Calculated properties

Q: What does rev-vdW-DF2 give for an ordered monolayer of the amine C10H6F17N (R-NH2 → RNH2*, R = 1H,1H,2H,2H-perfluorodecyl) on pristine (110) facet of Cu (surface density 2.79 molecules per nm², 1 in each cell) (remark: not checked against measurements)?
A: The work function of the bare surface is 4.72 eV.

Q: What does DD-PBE0 on HSE06 geometries give for a complex of Hf replacing Si and Mg replacing Si in beta-Si3N4 (charge -1, spin 1/2, about Cs symmetry, nucleus: Hf with 5 N at 1.98 to 2.64 Å, part of the defect, 1.98 Å from the atom with the most spin) (remark: the isotropic part lacks core polarization)?
A: The A_iso(¹⁷⁷Hf) is -27.0 MHz and the ¹⁷⁷Hf anisotropic hyperfine parameter b (A∥ = a + 2b) is 7.62 MHz.

Task: estimate the binary-encounter-Bethe (BEB) theory on G0W0 levels//ωB97X-D3(BJ) result for gaseous La(iPr-fmd)2 (name: bis(N,N'-diisopropylformamidinato)lanthanum) (remark: not checked against measurements).
Answer: maximum total electron ionization cross section σ_max 56.7 Å² and position of the maximum in the electron ionisation cross-section 70 eV

Q: What does HSE06-D3(BJ) give for the band of the antisymmetric Al-O stretch of O bonded to three Al and Mo (the higher in wavenumber of 2 such; one mode per cell) at the reacting site after the step MoF6 → MoF5* + F* on Al2O3(0001) (α phase, bare surface) (1.4 nm² supercell) (remark: such values missed their lab check in r2SCAN+rVV10; the product may have lower forms)?
A: The band position (harmonic approximation) is 778 cm⁻¹.